Computed values

| formula | space group | theory | volume [Å³ per atom] |
|---|---|---|---|
| LiMgSeCl | R3m | PET-OMAD-S (machine-learned potential) | 24 |
| ordered Ba<sub>1.5</sub>Sr<sub>0.5</sub>Ag<sub>2</sub>Te<sub>3</sub> | Cm, no. 8 | HSE06 | 33 |